crystal & symmetry & case & functional & remark & result \\
\hline
Mo2TiWTe8 & Pm & under biaxial strain of +4.5% in the (010) plane & LDA & - & theoretical VBM–CBM gap 0.0 eV \\
ordered Cd$_{0.75}$Zn$_{0.25}$Se$_{0.5}$Te$_{0.5}$ & #156 & - & r2SCAN & - & lowest q = 0 optical phonon frequency ν$_{opt}$ (minus sign if imaginary) 23.05 cm⁻¹ \\
ScTaPd$_{2}$Si$_{2}$ & #160 & - & PBE & - & formation enthalpy -0.6 eV/atom \\
Ga2AlSb3 & P3m1 & P3m1 order with 17% unlike pairs & PW91 & doubtful: the gap is so narrow that the bands may be crossed or inverted & theoretical smallest direct gap 0.025 eV \\